Q: What does B3LYP-D4/C-PCM give for the second intermediate in the aqueous cleavage of the Si-O bond of Si(OH)F2-OSi(OH)3 (a cluster model of SiO2) by water (helped by H3PO4) (3 further explicit waters, etchant at 1 mol/L, associative path; at this point: adduct)?
A: The d(Si–O) for the bond to the leaving group is 1.653 Å.

Task: estimate the B3LYP-D4/C-PCM result for the first transition state in the aqueous cleavage of the Si-O bond of SiF3-OSi(NH2)3 (a cluster model of silicon oxynitride) by water (3 further explicit waters, in pure water, associative path; at this point: Si-O forms).
Answer: d(Si–O) for the bond to the leaving group 1.571 Å, absolute value of the imaginary frequency 59 cm⁻¹, Si-O distance (forming bond) 2.808 Å and forming bond–leaving group bond angle 79 deg

Task: estimate the B3LYP-D4/C-PCM result for the third intermediate in the aqueous cleavage of the Si-O bond of SiF3-OGe(OH)3 (a cluster model of SiGe's oxide) by H3PO4 (3 further explicit waters, etchant at 1 mol/L, associative path; at this point: adduct).
Answer: d(Si–O) for the bond to the leaving group 1.865 Å

Q: What does B3LYP-D4/C-PCM give for the first intermediate in the aqueous cleavage of the Si-O bond of SiF2-O in the ring SiF2O(SiH2O)2 (a cluster model of strained SiO2) by acid hydrolysis with H3O⁺ (3 further explicit waters, etchant at 1 mol/L, associative path; at this point: adduct)?
A: The d(Si–O) for the bond to the leaving group is 1.704 Å.

Q: What does B3LYP-D4/C-PCM give for the intermediate in the aqueous cleavage of the Si-O bond of Si(OH)2(O⁻)-OSiH3 (a cluster model of SiO2 in an alkali) by HF2⁻ (3 further explicit waters, etchant at 1 mol/L, associative path; at this point: adduct) (remark: continuum solvation is poor at so high a charge)?
A: The d(Si–O) for the bond to the leaving group is 1.777 Å, the length of the new Si-F bond is 1.734 Å and the angle between the newly formed bond and the leaving-group bond is 178 deg.

Task: estimate the B3LYP-D4/C-PCM result for the second transition state in the aqueous cleavage of the Si-O bond of SiF3-OSiH3 (a cluster model of SiO2) by water (helped by ethylenediamine) (3 further explicit waters, etchant at 1 mol/L, associative path; at this point: Si-O forms and H transfer).
Answer: d(Si–O) for the bond to the leaving group 1.723 Å, absolute value of the imaginary frequency 89 cm⁻¹, Si-O distance (forming bond) 2.926 Å and forming bond–leaving group bond angle 89 deg

Q: What does B3LYP-D4/C-PCM give for the first transition state in the aqueous cleavage of the Si-O bond of Si(CH2SiH3)(OH)2-OSiH3 (a cluster model of a low-k film or a silane's monolayer) by OH⁻ (3 further explicit waters, etchant at 1 mol/L, associative path; at this point: Si-O forms)?
A: The d(Si–O) for the bond to the leaving group is 1.692 Å, the absolute value of the imaginary frequency is 175 cm⁻¹, the Si-O distance (forming bond) is 2.348 Å and the forming bond–leaving group bond angle is 173 deg.

Q: What does B3LYP-D4/C-PCM give for the second TS of NH₃-promoted hydrolytic Si–O bond scission in aqueous Si(OH)₂F-OSiH₃ (a molecular model of SiO₂) (3 further explicit waters, etchant at 1 mol/L, associative path; at this point: Si-O breaks)?
A: The d(Si–O) for the bond to the leaving group is 2.360 Å and the absolute value of the imaginary frequency is 113 cm⁻¹.

Q: What does B3LYP-D4/C-PCM give for the first transition state (TS1) along the pathway by which HF breaks the Si–O bond of SiF₃-OSi(OH)₂F (a cluster representing SiO₂) in water (3 further explicit waters, etchant at 1 mol/L, associative path; at this point: Si-F forms and H transfer)?
A: The d(Si–O) for the bond to the leaving group is 1.594 Å, the absolute value of the imaginary frequency is 189 cm⁻¹, the Si-F distance (forming bond) is 2.322 Å and the forming bond–leaving group bond angle is 82 deg.

Q: What does B3LYP-D4/C-PCM give for the second transition state in the aqueous cleavage of the Si-O bond of SiH2(OH)-OSiH3 (a cluster model of hydrogen silsesquioxane) by acid hydrolysis with H3O⁺ (3 further explicit waters, etchant at 1 mol/L, associative path; at this point: Si-O breaks and H transfer)?
A: The d(Si–O) for the bond to the leaving group is 2.072 Å and the absolute value of the imaginary frequency is 548 cm⁻¹.

Task: estimate the B3LYP-D4/C-PCM result for the first transition state in the aqueous cleavage of the Si-O bond of Si(NH2)2(OH)-OSiH3 (a cluster model of silicon oxynitride) by water (3 further explicit waters, in pure water, associative path; at this point: Si-O forms and 2 H transfers).
Answer: d(Si–O) for the bond to the leaving group 1.656 Å, absolute value of the imaginary frequency 950 cm⁻¹, Si-O distance (forming bond) 1.983 Å and forming bond–leaving group bond angle 89 deg

Q: What does B3LYP-D4/C-PCM give for TS2 for Si–O bond cleavage in SiF₃-OSi(OSiH₃)₃ (SiO₂ cluster model) by aqueous OH⁻ (3 further explicit waters, etchant at 1 mol/L, associative path; at this point: Si-O forms)?
A: The d(Si–O) for the bond to the leaving group is 1.708 Å, the absolute value of the imaginary frequency is 84 cm⁻¹, the Si-O distance (forming bond) is 2.897 Å and the forming bond–leaving group bond angle is 89 deg.

Task: estimate the B3LYP-D4/C-PCM result for the second intermediate in the aqueous cleavage of the Si-O bond of Si-OH at a corner of the cage Si4O6, whose other corners bear H (a cluster model of SiO2) by HF with H3O⁺ (3 further explicit waters, etchant at 1 mol/L, its parts already together, associative path; at this point: adduct).
Answer: d(Si–O) for the bond to the leaving group 1.877 Å, length of the new Si-F bond 1.621 Å and angle between the newly formed bond and the leaving-group bond 83 deg

Q: What does B3LYP-D4/C-PCM give for the first intermediate in the aqueous cleavage of the Si-O bond of Si(OH)2-O in the ring Si(OH)2O(SiH2O) (a cluster model of strained SiO2) by water (3 further explicit waters, in pure water, associative path; at this point: adduct)?
A: The d(Si–O) for the bond to the leaving group is 1.725 Å.

Q: What does B3LYP-D4/C-PCM give for the second transition state in the aqueous cleavage of the Si-O bond of SiF3-OB(OH)3⁻ (a cluster model of borosilicate glass) by HF with H3O⁺ (3 further explicit waters, etchant at 1 mol/L, its parts already together, associative path; at this point: H transfer)?
A: The d(Si–O) for the bond to the leaving group is 1.685 Å and the absolute value of the imaginary frequency is 608 cm⁻¹.

Q: What does B3LYP-D4/C-PCM give for the transition state in the aqueous cleavage of the Si-O bond of Si(CH3)3-OCH2CH3 by water (3 further explicit waters, in pure water, direct path with no adduct; at this point: Si-O forms, Si-O breaks and 4 H transfers)?
A: The d(Si–O) for the bond to the leaving group is 2.063 Å, the absolute value of the imaginary frequency is 346 cm⁻¹, the Si-O distance (forming bond) is 1.982 Å and the forming bond–leaving group bond angle is 171 deg.